First-principles data

Nb2CrMn (Fm-3m)
functional: hybrid DFT (HSE06)
enthalpy of formation: 0.54 eV per atom

VTa3C3Si (R3m)
functional: SG4
density of states N(E) averaged over approximately E_F ± 0.2 eV: 0.535 states/eV per atom